At the ωB97M-V//ωB97X-D3(BJ) level, the gas-phase oxidative addition of HI to PtCl2(CO) to form PtHCl2I(CO) (remark: this method missed its lab check on activation energies; the saddle lies below the product) shows a H(TS) − H(separated reactants) at 298 K on the singlet (S = 0) surface of -34.6 kJ mol⁻¹.
According to ωB97M-V//PBE0-D3(BJ), the gas-phase reaction AlH2(CH2CHCH2) → AlH + CH3CHCH2 (remark: this method missed its lab check on main-group barriers) has a ΔH‡_298 (single step) of 129.1 kJ mol⁻¹.
According to r²SCAN-D4//PBE0-D3(BJ), the gas-phase reaction SiCl3(NHiPr) → SiCl3(NH2) + propene (remark: not checked against measurements) has a ΔH^‡(298 K), single step of 266.6 kJ mol⁻¹.
At the PBE0-D3(BJ) level, the gas-phase reaction AsH2(OEt) → AsH2(OH) + C2H4 (remark: not checked against measurements) shows a ΔH^‡(298 K), single step of 255.1 kJ mol⁻¹ and an entropy of activation at 298 K and 1 bar (one step) of 16 J/(mol K).